| Compound | Symmetry | Case | Functional | Remark | Result |
|---|---|---|---|---|---|
| ZrSiO4 | I41/amd | vacancy of O next to interstitial H, charge -2, spin 1/2, about C1 symmetry, nucleus: O with 1 Si at 1.62 Å and 2 Zr at 2.10 to 2.29 Å, 2.29 Å from the atom with the most spin | DFT-HSE06 | - | ¹⁷O isotropic hyperfine coupling constant -3.85 MHz; A_dip(¹⁷O) (A∥ = A_iso + 2A_dip) -3.34 MHz; ¹⁷O quadrupole coupling constant -3.21 MHz; asymmetry parameter of the electric-field-gradient (EFG) tensor 0.73; ∫(ρ↑ − ρ↓) dV over the atom's Voronoi cell 0.033 electrons; Np↑ − Np↓ in the atom's PAW sphere 0.011 electrons |
| ligand substitution reaction [Bi(NH₃)₂(H₂O)₆]³⁺ + NH₃ → [Bi(NH₃)₃(H₂O)₅]³⁺ + H₂O in water | - | - | DLPNO-CCSD(T)/CBS//B3LYP-D4 plus ωB97M-V/SMD solvation with no outer waters | the same calculation in ωB97M-V/SMD missed its lab check; the method's mean absolute error on like measurements is 9.5 log units | common logarithm of the equilibrium binding constant at 25 °C 4.4 |
| FeCl2(10-14) | - | reaction Fe(py)* + pyridine(g) → Fe(py)2* (py = pyridine) at a top Fe atom (originally bonded to 5 Cl), 1.50 nm² cell | r2SCAN+rVV10 | not checked against measurements | reaction energy ΔE for taking up the ligand -0.56 eV |
| monoclinic HfO₂ | P2₁/c, monoclinic | Mg_{Hf}–S_{O} complex, charge +4, at a 3-fold site of O, C1 symmetry, atom: the defect's S, with 3 O, 1 Mg and 4 Hf as neighbours | DFT-r2SCAN | - | Einstein wavenumber ν̃_E in the stiffest direction with the remaining atoms held fixed 676 cm⁻¹; second-highest vibrational wavenumber from the single-atom partial Hessian (all other atoms frozen) 613 cm⁻¹; ν̃_E (softest axis, all other atoms fixed) 548 cm⁻¹ |
| O vacancy near the interface of orthorhombic HfO₂(100) on amorphous SiO₂ | - | 5.0 Å into the amorphous SiO2 from interface 1, total charge 0, reaction: Si-Si + a free H atom → Si• + H-Si, or a bridge of H | DFT-HSE06 | one path at one site in one model; an end point may not be fully relaxed; may include a change elsewhere in the stack; the path dips below its end; not checked against measurements | ΔE = E_final − E_initial -1.27 eV |
| 3C-SiC | F4̄3m, cubic | Ag_{Si}, 3C polytype, charge -1, spin 1, about C3v symmetry, nucleus: C with 4 Si at 1.87 to 1.90 Å, 2.92 Å from the atom with the most spin, mean of 6 alike | DFT-HSE06 | - | ¹³C hyperfine A-tensor eigenvalue closest to zero 6.30 MHz; ¹³C hyperfine tensor eigenvalue with the second-largest absolute value 6.33 MHz; principal ¹³C hyperfine coupling constant of largest magnitude 11.9 MHz; core-polarization correction to the ¹³C Fermi-contact hyperfine coupling -1.86 MHz |
| amorphous In-Ga oxide (In:Ga = 3:1) | - | In atom (neighbours O at 2.07, 2.10, 2.13, 2.22 and 2.23 Å; nearest metal Ga at 2.89 Å; 2.35 Å from the defect) at an O vacancy (charge +1; the missing O was bonded to 2 In and 1 Ga; nearest metals Ga at 1.7 Å, In at 2.3 Å, In at 2.4 Å, In at 3.1 Å and Ga at 3.5 Å) | LAK on r2SCAN geometries | a learned potential made the glass; this form is never the stable one in HSE06 | s-projected atomic spin population (PAW sphere) 0.002 electrons; np↑ − np↓ within the atomic PAW sphere 0.006 electrons; d-orbital spin population in the atom's PAW sphere 0.007 electrons |
| interstitial H in amorphous In-Si oxide (In:Si = 5:1) | - | 155-atom sample no. 4 | HSE06 (relaxed in HSE06) + transition-state theory with r2SCAN prefactors | a learned potential made the glass; the activation energy is too high, to judge by measurements on In-Ga-Zn oxides | log10 of the defect diffusivity in cm²/s, charge +1, 100 °C -19.5; log10 of the defect diffusivity in cm²/s, charge +1, 200 °C -15.6; log10 of the defect diffusivity in cm²/s, charge +1, 300 °C -13.1; log10 of the defect diffusivity in cm²/s, charge +1, 400 °C -11.3 |
| alpha-Ti | - | diffusion of interstitial helium, path: the lowest for long-range travel | RPBE | - | barrier height for migration 0.31 eV |
| gaseous CF3CO | - | name: trifluoroacetyl radical | binary-encounter-Bethe (BEB) theory on G0W0 levels//ωB97X-D3(BJ) | not checked against measurements | electron impact energy at maximum σ_ion 112 eV |
| amorphous In-Ga oxide (In:Ga = 2:1) | - | In atom (neighbours O at 2.11, 2.14, 2.22, 2.25, 2.28 and 2.29 Å; nearest metal Ga at 3.14 Å; 2.23 Å from the defect) at an O vacancy (charge +2; the missing O was bonded to 2 In and 1 Ga; nearest metals In at 2.2 Å, In at 2.2 Å, Ga at 2.9 Å, In at 3.1 Å and Ga at 3.2 Å) | LAK ΔSCF on r2SCAN geometries | not checked against measurements; a learned potential made the glass; without the cell's charged background, about 0.2 eV higher per unit of positive charge | EB(In 3d) − ⟨EB(In 3d, defect-free film)⟩ 0.23 eV |
| B substituting for Si at the coincidence interface of tetragonal MoSi₂(110) with bilayer graphene | - | one solute atom per 0.71 nm², matched at 4:13 surface cells, rotated by 13.9°, graphene strained by 2.1% and 1.8% | r2SCAN+rVV10 | not checked against measurements; an idealized interface, with no sites tried inside the graphene; the solute relaxes over 1 Å off that site | min E_seg vs. substitutional solute in bulk MoSi₂ (E_seg < 0: segregation favored) -0.16 eV |
| rutile SnO2 | P42/mnm | Hf migration by the vacancy mechanism, path: the lowest for long-range travel along one line, on Sn's site, paired with a vacancy of Sn, charge -4 | DFT-PBEsol | depends on the cell's size; not checked against measurements | lowest eigenvalue of the saddle-point elastic dipole tensor relative to the orientation-averaged ground state (positive for lattice expansion) -10.6 eV; intermediate principal value of the saddle-point elastic dipole tensor relative to the orientation-averaged ground state (positive = expansive) -4.7 eV; maximum eigenvalue of the elastic dipole difference P_saddle − ⟨Pgs⟩, with ⟨ ⟩ the average over orientations (positive = expansive) 13.7 eV |
| adsorbate-free wurtzite-structure ZnO(101̄0) | - | ordered monolayer of the carboxylic acid C7H6O2 (R-COOH → RCOO* + H*, R = phenyl, H* on a surface anion), 2.39 molecules per nm², 2 per cell | rev-vdW-DF2 | not checked against measurements | reaction energy per molecule relative to the uncoated surface and gas-phase molecules (negative = favorable) -2.58 eV; reaction energy per unit area relative to the uncoated surface and gas-phase molecules (negative = favorable) -6.1 eV/nm² |
| the aqueous cleavage of the Si-Si bond of Si(SiH3)(OH)2-SiH3 (a cluster model of silicon) by OH⁻ | - | 1 further explicit water, etchant at 1 mol/L, associative path | ωB97M-V/SMD//B3LYP-D4 | this method missed its lab check; with so few waters the separated reactants lie too high, so the etchant seems too reactive | product-complex free energy at 25 °C, referenced to the free reactants -142.5 kJ mol⁻¹ |
| reaction SiH₂Cl₂* → SiHCl₂* + H* on Si-terminated IrSi(011) (axes b < a < c) precovered with 19.1 Ir per nm² | - | 1.57 nm² cell | harmonic transition-state theory on optB88-vdW//rev-vdW-DF2 | the same calculation in rev-vdW-DF2 missed its lab check on clean surfaces' barriers; an adsorbed state may be short-lived; the saddle is mainly another motion than the bond's breaking | log10(k_rev/s⁻¹) at 300 °C, per site at unit coverages -6.1 |
| non-crystalline TiSi₂O₆ | - | one Ar atom | transition-state theory on PBE0-D3(BJ) on r2SCAN+rVV10 geometries | not checked against measurements; a learned potential made the glass; uncertain by an order of magnitude or more; a real film may be far more permeable | log10 permeability in mol/(m s Pa) at 25 °C (dilute-gas limit, median of 5 cells) -38.9; log10 permeability in mol/(m s Pa) at 200 °C (dilute-gas limit, median of 5 cells) -29.8; log10 permeability in mol/(m s Pa) at 400 °C (dilute-gas limit, median of 5 cells) -25.2; log10 permeability in mol/(m s Pa) at 900 °C (dilute-gas limit, median of 5 cells) -20.5 |
| N-adatom 2×2 surface of GaN(0001), covered with H | - | neutral Sb atom on N's site, 1.05 nm² cell | HSE06-D3(BJ)//r2SCAN+rVV10 | r2SCAN+rVV10 missed its lab check; includes a rearrangement of the surface | segregation energy, sixth layer → adatom position, negative if favourable -5.50 eV; 6th-to-2nd-layer segregation energy, negative when segregation is favoured -6.28 eV; E_seg, 6th → 4th layer (negative if favorable) -0.55 eV |
| transition state of the gas-phase protolysis TaH3Cp2 + HI → TaH2Cp2I + H2 | - | singlet path | ωB97X-D3(BJ) | - | r_H–H (bond being formed) 0.77 Å; MBO(H–H) for the bond being formed 0.83 |
| N₂O* → NO* + N* on acac-precovered Rh(111) (1.9 acac/nm²) | - | 1.57 nm² cell, acac: acetylacetonate | harmonic transition-state theory on r2SCAN+rVV10//rev-vdW-DF2 | the same calculation in rev-vdW-DF2 missed its lab check on clean surfaces' barriers; the slab's lower magnetic state isn't used | log10 of the rate constant of the forward reaction in s⁻¹ at 200 °C 10.2; log10 of the rate constant of the forward reaction in s⁻¹ at 300 °C 10.6; log10 of the rate constant of the forward reaction in s⁻¹ at 400 °C 10.9; log10(k_rev/s⁻¹) at 300 °C, per site at unit coverages -7.3; log10 γ (reaction probability per gas-phase collision with the surface, no blocking by the layer, 300 °C) 0.0 |
| a-In–Ga–Zn–O with cation ratio In:Ga:Zn = 4:1:1 | - | In atom (bonded to 6 O at 2.08 to 2.62 Å), defect-free, quenched sample 7 | HSE06 on r2SCAN geometries | such values missed their lab check, which had only other elements; a learned potential made the glass | QCC C_Q for In-115 -267 MHz |
| formation of Al(CH₃)₂* and Cl* from Al(CH₃)₂Cl* on the Al/Ni-terminated NiAl(110) slab with CH₃ preadsorbed at a surface density of 7.5 nm⁻² | - | 0.94 nm² cell | rev-vdW-DF2 | this method missed its lab check on clean surfaces' barriers; the layer has a lower arrangement that the search missed; the barrier may be far too high, as the path may not begin at the reactant's lowest pose; the layer rearranges into a higher form than its reference, and a lower one may exist; it binds differently on the clean surface | transition-state energy relative to that on the clean surface, both referenced to the gas phase 1.19 eV |
| Al(N(CH₃)₂)3Cl* → Al(N(CH₃)₂)3* + Cl* on the Al/Ru-terminated RuAl(110) surface | - | - | harmonic transition-state theory on r2SCAN+rVV10//rev-vdW-DF2 | the same calculation in rev-vdW-DF2 missed its lab check on barriers; the slab's lower magnetic state isn't used | log10 of the rate constant of the forward reaction in s⁻¹ at 200 °C 7.8; log10 of the rate constant of the forward reaction in s⁻¹ at 300 °C 8.8; log10 of the rate constant of the forward reaction in s⁻¹ at 400 °C 9.5; log10(k_rev/s⁻¹) at 300 °C, per site at unit coverages 5.0 |
| formation of SiCl₃* and H* from SiHCl₃* on the Co/Si-terminated CoSi(100) slab with PF₃ preadsorbed at a surface density of 4.3 nm⁻² | - | 1.17 nm² cell | harmonic transition-state theory on optB88-vdW//rev-vdW-DF2 | the same calculation in rev-vdW-DF2 missed its lab check on clean surfaces' barriers; an adsorbed state may be short-lived; may be too fast, as any rise to the separated fragments isn't counted | log10 of the rate constant of the forward reaction in s⁻¹ at 200 °C 9.1; log10 of the rate constant of the forward reaction in s⁻¹ at 300 °C 9.6; log10 of the rate constant of the forward reaction in s⁻¹ at 400 °C 9.9 |